DFT results

Sc-Ru-Sn compound Sc2Ru3Sn5 [I-43m, #217]; DFT (r2SCAN); formation enthalpy: -0.4 eV atom⁻¹
calcium copper magnesium oxide (CaCuMg6O8) [P4/mmm, #123]; r2SCAN+U; formation enthalpy: -2.7 eV atom⁻¹
LiCu2BP2O8(OH)2 [C2/c]; DFT (r2SCAN); formation enthalpy: -1.9 eV atom⁻¹
bismuth copper nickel oxide (BiCu3Ni4O12) [Im-3, #204]; r2SCAN+U; formation enthalpy: -0.9 eV atom⁻¹
thallium cerium indium sulfide (Tl4Ce3InS8) [R-3m, #166]; r2SCAN+rVV10; formation enthalpy: -1.4 eV atom⁻¹
Cu2P8Se3Br2 [Pbcm, #57]; r2SCAN+rVV10; formation enthalpy: -0.2 eV atom⁻¹
Y-Nb-Ir compound Y2NbIr3 [P63/mmc, #194]; DFT (r2SCAN); formation enthalpy: -0.9 eV atom⁻¹
La-Co-Pt-In compound La6CoPtIn2 [P-1, #2]; DFT (r2SCAN); formation enthalpy: -0.5 eV atom⁻¹
cesium iron palladium fluoride (CsFePdF6) [P312, #149]; r2SCAN+U; formation enthalpy: -2.3 eV atom⁻¹
Rb2Mn2C12O12·2H2O [P21/c, #14]; r2SCAN+rVV10; formation enthalpy: -1.1 eV atom⁻¹
C15H12N4OS [P-1, #2]; r2SCAN+rVV10; formation enthalpy: 0.0 eV atom⁻¹
Cs2Se2Br [C2/m, #12]; r2SCAN+rVV10; formation enthalpy: -1.2 eV atom⁻¹
Hf-Ru-Zn compound Hf5Ru6Zn [Immm, #71]; DFT (r2SCAN); formation enthalpy: -0.7 eV atom⁻¹
strontium rhodium arsenide (Sr2Rh12As7) [P-6, #174]; DFT (r2SCAN); formation enthalpy: -0.7 eV atom⁻¹
lanthanum manganese iron oxide (La2MnFeO6) [C2/m, #12]; r2SCAN+U; formation enthalpy: -2.9 eV atom⁻¹
CuNbS3 [Pnma]; DFT (r2SCAN); formation enthalpy: -0.9 eV atom⁻¹